Computed values

H interstitial in an amorphous Ga-Zn mixed oxide (Ga:Zn = 5:1 by moles of metal), simulation cell of 174 atoms, sample ID 5 by HSE06 + transition-state theory with r²SCAN prefactors (remark: a learned potential made the glass; the activation energy is too high, to judge by measurements) → activation energy E_a for diffusion of the defect with charge +1 between 100 and 400 °C 1.14 eV, log10 of the diffusion prefactor in cm²/s (charge +1, 100 to 400 °C) -2.0
V_O in a-Ga-Zn-O (Ga:Zn = 2:1), simulation cell of 168 atoms, sample ID 2 by HSE06 (relaxed in HSE06) + transition-state theory with r²SCAN prefactors (remark: a learned potential made the glass; not checked against measurements) → activation energy E_a for diffusion of the defect with charge +2 between 100 and 400 °C 1.64 eV, log10 of the diffusion prefactor in cm²/s (charge +2, 100 to 400 °C) 0.0
O-vacancy defect in low-density a-InGaZnO4 (4.75 g cm⁻³), simulation cell of 168 atoms, sample ID 3 by r²SCAN + transition-state theory (remark: a learned potential made the glass; not checked against measurements) → activation energy E_a for diffusion of the defect with charge +2 between 100 and 400 °C 1.63 eV, log10 of the diffusion prefactor in cm²/s (charge +2, 100 to 400 °C) 0.4
interstitial H in amorphous In-Ga-Zn oxide (In:Ga:Zn = 2:1:3), 162-atom sample no. 1 by r²SCAN + transition-state theory (remark: a learned potential made the glass; the activation energy is too high, to judge by measurements) → activation energy E_a for diffusion of the defect with charge +1 between 100 and 400 °C 1.34 eV, log10 of the diffusion prefactor in cm²/s (charge +1, 100 to 400 °C) -1.7